crystal, space group, system, functional, remark, result
TiMoSiC₃, P3m1, -, r2SCAN meta-GGA, -, lattice constant a 3.277 Å; lattice constant c 15.61 Å
Mg₂CdZn₄O₇, R3m, "neutral Mg_Zn center (site 1 of 4), 42-atom cell, from the pure elements", DFT (PBEsol), -, formation energy -2.42 eV
Ta₄MoWO₁₂, C2/m, -, DFT (PBEsol), doubtful: the cell and its end members may not have kept one structure, energy of mixing from Ta2MoO6 and Ta2WO6 in the P-31m structure 2.780 meV/atom
BaFe₂F₈, C2, "Cl_F center (site 2 of 4), 1 in 24", mBEEF, -, net spin moment of the cell 0.004 μB; largest spin moment on one atom 4.248 μB
B1 scandium(III) nitride, -, "neutral V_Sc center, 32-atom cell", DFT (PBEsol), "doubtful: a missing or small moment may come from starting with too little spin, or none", density of states within about 0.4 eV of the Fermi level 0.261 states/eV per atom
CuAuO₂(101̄0) surface, P6₃/mmc, 12.9 Å film, HISS, -, theoretical band gap 0.00 eV
RuCoNi₂(112̄0) surface, R3̄m, 7.6 Å film, optB86b-vdW, -, work function 4.69 eV
In₄AsSb₃, P1̄, "S_As center, 1 in 4", r2SCAN meta-GGA, -, substitution energy -1.07 eV
Ag2HgGeSSe3, Cm, "(010) surface, 12.4 Å film", DFT (PBEsol), -, surface energy 0.35 J/m²
HfAgGe₂, P4/nmm, -, r²SCAN+SOC, -, density of states within about 0.4 eV of the Fermi level 0.381 states/eV per atom
CaTiSb₂, R3̄m, -, HSE06 hybrid DFT, -, density of states within about 0.4 eV of the Fermi level 0.248 states/eV per atom
CsYMnBr₆(112̄0) surface, P312, 3.5 Å film, HISS, -, electron affinity 2.25 eV
Ti4MnCo5, P4/mmm, "(110) surface, 4.2 Å film", DFT (PBEsol), -, work function 4.24 eV
titanium(II) fluoride, Fm3̄m, -, DFT (PBEsol), -, largest spin moment on one atom 1.685 μB
Zr₃Ta₂AlC₂(112̄0) surface, P3m1, 4.7 Å film, r²SCAN+SOC, -, density of states within about 0.2 eV of the Fermi level 0.832 states/eV per atom
La₆Ag₅Al(100) surface, Cmmm, 7.9 Å film, r2SCAN meta-GGA, -, theoretical band gap 0.00 eV